* reaction SiCl₃CH₂CHCH₂* → CH₂CHCH₂* + SiCl₃* on Ni-terminated δ-Ni₂Si(100) (axes b < a < c): rev-vdW-DF2 (remark: not checked against measurements) energy of reaction with all species adsorbed separately -0.70 eV
* amorphous SiO₂ with a methylated surface, used as a model of SiOCH, having 2.8 Si-CH₃ and 1.4 OH per square nanometer, reaction O-[C4H12NSi]* + RuCp2 → O-Ru(C5H5)* + [C4H12NSi]C5H5 (RuCp2 = bis(cyclopentadienyl)ruthenium) at a full inhibitor layer of bis(dimethylamino)dimethylsilane (bound by SiMe2(NMe2)2 + H* → SiC4H12N* + C2H7N; 0.7 per nm²), lateral cell area: 1.45 nm²: ωB97M-V//r²SCAN+rVV10 (remark: not checked against measurements; one patch of a glass that a learned potential made; the slab may have a lower form) ΔE, separated reactants → adsorbed products 2.53 eV, overall reaction energy, separated reactants to separated products 3.77 eV
* reaction cyclo[CH2CH2CH2CHCHCH]* → chd* + H* on Si-terminated C54-TiSi2(111), chd: 1,3-cyclohexadiene: optB88-vdW//rev-vdW-DF2 (remark: not checked against measurements) energy of reaction with all species adsorbed separately 0.37 eV
* surface reaction Al(CH₃)₂Cl_ads → Al(CH₃)₂_ads + Cl_ads on NiAl(110), Al/Ni termination: optB88-vdW//rev-vdW-DF2 (remark: this method puts whole depositions too far uphill) energy of reaction with all species adsorbed separately 0.27 eV
* the reaction Ti(CH3CH(CH2)CH3)(N(CH3)2)2Cl* + H* → Ti(N(CH3)2)2Cl* + CH3CH(CH3)CH3* on Al-terminated γ-TiAl(110): optB88-vdW//rev-vdW-DF2 (remark: this method puts whole depositions too far uphill) energy of reaction with all species adsorbed separately -0.53 eV
* the reaction CH2CHCCHCHCHC* → CHCHCCHCHCHC* + H* on Rh(111): rev-vdW-DF2 (remark: not checked against measurements) energy of reaction with all species adsorbed separately -0.12 eV
* the reaction CH3CH2OH* → CH3CH2O* + H* on Ru(0001): rev-vdW-DF2 (remark: not checked against measurements) energy of reaction with all species adsorbed separately -0.75 eV
* otherwise H-passivated Si(110) surface, reaction SiH3* + H* → SiH2* + H2(g) (elimination from an adsorbed fragment; the group's H leaves with the other site's H) at two bonded surface atoms (Ge-SiH3 and Ge-H), 1.25 nm² slab cell: rev-vdW-DF2//r²SCAN+rVV10 (remark: not checked against measurements) reaction energy to the separated products at the best site found 1.44 eV
* amorphous TiO₂ surface with an OH density of 4.1 nm⁻², reaction O-[C6H11]* + MoCl5 → O-MoCl4* + [C6H11]Cl at a full inhibitor layer of 3-hexyne (bound by hexyne + H* → C6H11*; 2.7 per nm²), less one molecule per cell,, lateral cell area: 1.46 nm²: r²SCAN+rVV10 (remark: not checked against measurements; one patch of a glass that a learned potential made) ΔE, separated reactants → adsorbed products -1.56 eV
* TiN(100) surface without adsorbates, reaction MoF6 → MoF5* + F* (dissociative adsorption), 1.16 nm² slab cell: rev-vdW-DF2//r²SCAN+rVV10 (remark: not checked against measurements; its electronic state is in doubt; the path was followed in a higher electronic state) reaction energy with the separated reactants as the zero of energy, to the product -5.75 eV
* SiF(CH₃)₂(a) → SiFCH₃(a) + CH₃(a) on the molybdenum (110) surface: rev-vdW-DF2 (remark: not checked against measurements) energy of reaction with all species adsorbed separately -0.28 eV
* surface reaction CH₃NH_ads → CH₃N_ads + H_ads on RhAl(110), Al/Rh termination: RPBE//rev-vdW-DF2 (remark: not checked against measurements) energy of reaction with all species adsorbed separately -0.15 eV